Simulation summary

Task: estimate the r2SCAN ΔSCF result for an In atom (neighbours O at 2.08, 2.09, 2.17, 2.18 and 2.25 Å; nearest metal Zn at 2.92 Å) in amorphous In-Zn-O with In:Zn = 1:5 (defect-free, quenched sample 1) (remark: not checked against measurements; a learned potential made the glass).
Answer: core-level In 3d binding-energy shift (relative to its element's mean in the defect-free film) -0.14 eV

Q: What does r2SCAN ΔSCF give for an In atom (neighbours O at 2.02, 2.13, 2.17, 2.26 and 2.31 Å; H at 1.92 Å; nearest metal Ga at 3.10 Å; 1.92 Å from the defect) at an O vacancy holding one H (charge +1; as H on metal; the missing O was bonded to 3 In and 1 Zn; nearest metals In at 2.1 Å, In at 2.3 Å, Zn at 2.3 Å, In at 2.4 Å and Zn at 3.2 Å) in a-In–Ga–Zn–O with cation ratio In:Ga:Zn = 4:2:3 (remark: not checked against measurements; a learned potential made the glass; without the cell's charged background, about 0.2 eV higher per unit of positive charge)?
A: The core-level In 3d binding-energy shift (relative to its element's mean in the defect-free film) is -0.03 eV.

Task: estimate the r2SCAN ΔSCF result for an In atom (with a share of the trapped electrons; neighbours O at 2.15, 2.16, 2.21, 2.34 and 2.50 Å; nearest metal In at 3.04 Å; 3.4 Å from the defect) at an O vacancy holding one H (charge -1; as H on metal; the missing O was bonded to 1 In, 1 Ga and 1 Zn; nearest metals Ga at 1.8 Å, Zn at 2.1 Å, In at 2.3 Å, Zn at 2.9 Å and Zn at 3.2 Å) in InGaZnO4 in a low-density amorphous state at 5.24 g/cm³ (remark: not checked against measurements; a learned potential made the glass; it may ionize in a larger cell; metals trap two of the electrons, and in HSE06 such forms are almost never as stable as charge +1; without the cell's charged background, about 0.2 eV higher per unit of positive charge).
Answer: core-level In 3d binding-energy shift (relative to its element's mean in the defect-free film) -0.51 eV

Task: estimate the LAK ΔSCF on r2SCAN geometries result for an In atom (neighbours O at 2.04, 2.09, 2.14, 2.22 and 2.27 Å; nearest metal Ga at 2.99 Å; 2.83 Å from the defect) at interstitial H (charge +1; as a hydroxyl; nearest metals In at 2.5 Å, In at 2.6 Å, Zn at 2.7 Å, In at 2.8 Å and Zn at 2.8 Å) in a-In–Ga–Zn–O with cation ratio In:Ga:Zn = 1:1:2 (remark: not checked against measurements; a learned potential made the glass; without the cell's charged background, about 0.2 eV higher per unit of positive charge).
Answer: core-level In 3d binding-energy shift (relative to its element's mean in the defect-free film) 0.26 eV

Q: What does LAK ΔSCF on r2SCAN geometries give for an In atom (neighbours O at 2.10, 2.11, 2.13, 2.16 and 2.19 Å; nearest metal Zn at 3.06 Å; 2.42 Å from the defect) at an O vacancy (charge +2; the missing O was bonded to 3 In and 1 Zn; nearest metals In at 2.4 Å, In at 2.6 Å, Zn at 2.6 Å, In at 2.7 Å and In at 3.3 Å) in a-In–Ga–Zn–O with cation ratio In:Ga:Zn = 4:1:1 (remark: not checked against measurements; a learned potential made the glass; without the cell's charged background, about 0.2 eV higher per unit of positive charge)?
A: The core-level In 3d binding-energy shift (relative to its element's mean in the defect-free film) is 0.63 eV.

Q: What does LAK ΔSCF on r2SCAN geometries give for an In atom (neighbours O at 2.01, 2.11, 2.11, 2.14 and 2.24 Å; nearest metal Zn at 3.17 Å; 2.41 Å from the defect) at interstitial H (charge +1; as a hydroxyl; nearest metals In at 2.4 Å, Ga at 2.5 Å, Ga at 2.6 Å, Ga at 2.8 Å and Ga at 3.0 Å) in a-In–Ga–Zn–O with cation ratio In:Ga:Zn = 1:4:1 (remark: not checked against measurements; a learned potential made the glass; without the cell's charged background, about 0.2 eV higher per unit of positive charge)?
A: The core-level In 3d binding-energy shift (relative to its element's mean in the defect-free film) is 0.26 eV.

Q: What does r2SCAN ΔSCF give for a F_{i} center in c-indium oxide (charge -1, atom: In with 6 O at 2.15 to 2.32 Å and 1 F at 2.23 Å, 2.2 Å from the defect) (remark: such values missed their lab check, which had only other elements)?
A: The core-level In 3d binding-energy shift (relative to the same site in the perfect crystal) is -0.33 eV, the core-level In 3d binding-energy shift (relative to the mean over In's sites in the perfect crystal) is -0.32 eV, the initial-state part of the In 3d shift (relative to the same site in the perfect crystal) is -0.38 eV and the final-state (screening) part of the In 3d shift (relative to the same site in the perfect crystal) is 0.05 eV.

Task: estimate the r2SCAN ΔSCF result for an In atom (neighbours O at 2.01, 2.10, 2.16, 2.32 and 2.45 Å; nearest metal In at 3.08 Å) in a-In–Ga–Zn–O with cation ratio In:Ga:Zn = 2:1:1 (defect-free, quenched sample 3) (remark: not checked against measurements; a learned potential made the glass).
Answer: core-level In 3d binding-energy shift (relative to its element's mean in the defect-free film) 0.73 eV